gas-phase reaction W(NEtMe)5 → WH(NEtMe)4 + MeN=CHMe
functional: r2SCAN-D4//PBE0-D3(BJ)
remark: not checked against measurements; the saddle lies below the separated products
one-step enthalpic barrier at 298 K: 103.1 kJ/mol

gaseous RhCp(C2Me2), name: (2-butyne)(cyclopentadienyl)rhodium
functional: ωB97M-V//ωB97X-D3(BJ)
remark: not checked against measurements
first vertical ionization energy: 7.69 eV
adiabatic ionization potential: 6.92 eV
vertical electron affinity EA_v: 0.28 eV
adiabatic electron affinity EA_ad: 0.70 eV
vertical detachment energy of the anion: 0.93 eV

gas-phase reaction HfCl3(NiPr2) → HfCl3(NHiPr) + propene
functional: ωB97M(2)//PBE0-D3(BJ)
remark: not checked against measurements
reaction enthalpy at 298 K: 84.1 kJ/mol

amorphous HfO2 with 6.7 OH per nm², reaction O-H* + HfCp(NMe2)3 → O-Hf(C5H5)(NMe2)2* + HNMe2 (HfCp(NMe2)3 = (cyclopentadienyl)tris(dimethylamido)hafnium) at a full inhibitor layer of butylamine (bound by BuNH2 + OH* → C4H10N* + H2O; 4.2 per nm²), 1.19 nm² cell, gas at 10 Pa
functional: transition-state theory on r2SCAN+rVV10
remark: not checked against measurements; a higher saddle may lie on the way; a spectator ligand has slipped on or left its metal; a surface atom is drawn up, over an unknown barrier; from a constrained structure, not a true saddle; one patch of a glass that a learned potential made; the separated products may be too high; the true top may be higher; with estimated vibrations
log10 of the site-normalised net rate (s⁻¹) at 150 °C, parallel reactions not considered: -35.3
log10 of the site-normalised net rate (s⁻¹) at 250 °C, parallel reactions not considered: -30.0
log10 of the site-normalised net rate (s⁻¹) at 350 °C, parallel reactions not considered: -26.3

Cd-substituted Pbca ZrO₂ (antipolar orthorhombic), Cd/(all cations) = 3.12%, compensating O vacancy site fraction = 1.56%, no applied stress, one SQS realization with cell contents Zr₃₁CdO₆₃
functional: HSE06 on r2SCAN+rVV10 geometries
remark: not checked against measurements
energy above the polar orthorhombic phase (Pca2_1): -6.6 meV per formula unit

O-precovered Ir(111) (7.8 O per nm²) with adsorbed HCO, supercell area of 1.03 nm²
functional: rev-vdW-DF2
remark: this method missed its lab check on clean surfaces
formation energy referenced to gas-phase CH₄, H₂O and H₂: 2.00 eV
change in adsorption energy relative to the clean surface (positive = weaker binding): 0.86 eV

gas-phase dissociative electron attachment e⁻ + P(iPr)Cl2 → P(iPr)Cl⁻ + Cl
functional: r2SCAN-D4//ωB97X-D3(BJ)
remark: not checked against measurements
thermochemical reaction threshold ΔE(0 K): 2.33 eV

Σ5 (001) twist grain boundary in CsCl-type RhAl
functional: DFT-PBEsol
remark: not checked against measurements
σ_GB (grain boundary energy): 1.637 J m-2